Simulation summary

monoclinic ZrO2 (space group P21/c), N on O's site next to Sc on Zr's site, charge +1, spin 1/2, on the O site with 3 Zr at a mean 2.09 Å, about C1 symmetry, nucleus: Zr with 7 O at 2.04 to 2.29 Å, 3.11 Å from the atom with the most spin
functional: PBEsol on HSE06 geometries
e²qQ/h (⁹¹Zr): -35.8 MHz
atomic spin population (Voronoi partitioning): 0.015 electrons